With r2SCAN+rVV10, we obtain for Li9Rh4Cd2In5 [R3m, #160] a mass per unit volume of 6.47 g/cc, an energy above the convex hull of competing phases of 51 meV per atom, a cohesion energy of 3.02 eV/atom and an electronic DOS g(EF) of 0.33 per eV per atom.

With r2SCAN meta-GGA, we obtain for Gd6IrAu2 [P-62m, #189] a mass per unit volume of 10.72 g/cc, an energy above the convex hull of competing phases of 25 meV per atom, a cohesion energy of 4.85 eV/atom and an electronic DOS g(EF) of 0.84 per eV per atom.

Calculations on SrNiO3 (strontium nickelate) [C2/m, #12] with r2SCAN+U yield a mass per unit volume of 5.40 g/cc and an energy above the convex hull of competing phases of -37 meV per atom.

With HSE06 hybrid DFT, we obtain for NaLa2TaO6 [I4/m, #87] a theoretical band-gap energy of 4.9 eV.

With r2SCAN meta-GGA, we obtain for Ce4Ni15Al5 [Amm2, #38] (remark: the magnetic order is undecided) a net spin moment of 0.0 μ_B/atom.

Calculations on TlBiTeI2 [P2_1/m, #11] with rev-vdW-DF2 yield a mass per unit volume of 6.54 g/cc and an energy above the convex hull of competing phases of 53 meV per atom.

Calculations on Tl2TiCl6 [Fm-3m, #225] with DD-r2SCANH with spin-orbit coupling yield a theoretical band-gap energy of 3.8 eV.

Calculations on CrVP2S6 [C2, #5] with HSE06 hybrid DFT yield a theoretical band-gap energy of 2.2 eV.